Calculated properties

With GGA-PBEsol, we obtain for the point defect Bi_Se (site 1 of 2) in Cd3S2Se (space group Cm) (25% Bi doping) a cell length a of 15.61 Å, a b-axis lattice constant of 4.126 Å, a unit-cell edge length c of 10.19 Å, an average nearest-neighbor distance at the 4-coordinate dopant site of 2.802 Å and a volume change per atom of 2.041 %.
Calculations on L12 CuAu3 with GGA-PBEsol yield a cell length a of 3.973 Å, a theoretical density of 17.32 g/cm3, an average nearest-neighbor distance of 2.810 Å and a minimum distance between any two atoms of 2.810 Å. As measured, it has a = 3.985 Å (cP4).
Calculations on the point defect O_H (3-fold site) in SrCaH4 (space group Pmn2_1) (6.25% O doping) with GGA-PBE yield a cell length a of 3.741 Å, a b-axis lattice constant of 6.066 Å, a unit-cell edge length c of 7.043 Å, an average nearest-neighbor distance at the 3-coordinate dopant site of 2.387 Å and a volume change per atom of -1.365 %.
With GGA-PBEsol, we obtain for P substituting for O (site 2 of 3) in LiCo2S2O2 (space group Cm) (25% P) a cell length a of 11.24 Å, a b-axis lattice constant of 6.090 Å, a unit-cell edge length c of 6.315 Å, an average nearest-neighbor distance at the 4-coordinate dopant site of 2.241 Å and a volume change per atom of 8.245 %.
Calculations on a sheet of W3S5Se with GGA-PBEsol yield a cell length a of 3.166 Å, a b-axis lattice constant of 16.44 Å and a thickness between the outermost atoms of 3.312 Å.
With PBE+D3(BJ), we obtain for Ga2TeSe (space group R3m) (with -0.5% equibiaxial strain parallel to (0001) in the ordered crystal's frame) a cell length a of 3.919 Å and a unit-cell edge length c of 24.39 Å.
With GGA-PBEsol, we obtain for Cu2InAlO4 (space group C2/m) a cell length a of 11.52 Å, a b-axis lattice constant of 3.054 Å, a unit-cell edge length c of 5.426 Å and a lattice angle β of the conventional cell of 98.25 °.
Calculations on Al5N3As2 (space group I-4m2) with GGA-PBE yield a cell length a of 3.528 Å, a unit-cell edge length c of 23.66 Å, a theoretical density of 3.685 g/cm3, an average nearest-neighbor distance of 2.100 Å and a minimum distance between any two atoms of 1.976 Å.